Simulation summary

Th3C (space group Immm) by r2SCAN → net magnetic moment μ 0.00 μB per atom